Simulation summary

Crystal  Symmetry  Method  Remark  Mixing energy relative to ScZr₃N and ScHf₃N in the Cmcm structure [meV per atom]
ScHf2ZrN  Cmcm  LDA (VWN)  doubtful: it includes the strain energy of another functional's geometry  -12.58